First-principles data

Compound & Symmetry & System & Method & Remark & Result \\
\hline
Y2CaO2 & I4/mmm & (101) face, d_slab = 11.3 Å & MS-PBEl & doubtful & density of states within about 0.2 eV of the Fermi energy 0.621 states/eV per atom \\
Au6SrSi & R-3m & - & BEEF-vdW & doubtful: it includes the strain energy of another functional's geometry & formation enthalpy -0.26 eV atom⁻¹ \\
Pt3Mo & P63/mmc & - & OFR2 & - & formation enthalpy -0.25 eV atom⁻¹ \\
Mg3La4Sc & P4/mmm & - & r²SCAN & - & formation enthalpy -0.07 eV atom⁻¹ \\